LaYAl₂O₆ [P4/mmm, #123], +0.75% shear strain between [110] and [001] by DFT-PBE -> energy relative to the unstrained cell 0.272 meV/atom, shear stress 1.084 GPa
iron(III) tantalate [Cmmm, #65] by LAK (remark: not the ground state) -> computed band gap 1.21 eV
Ga₅AlPAs₅ [P3m1, #156] by SevenNet-0 (machine-learned potential) -> lowest optical phonon at the zone centre (negative if imaginary) 36.19 cm⁻¹
BaSrSi₄ [I-4m2, #119], -0.75% biaxial strain in the (001) plane by DFT-PBEsol -> density of states within about 0.2 eV of the Fermi level 0.286 states/eV per atom, energy relative to the unstrained cell 0.935 meV/atom, mean in-plane stress, positive in tension -0.861 GPa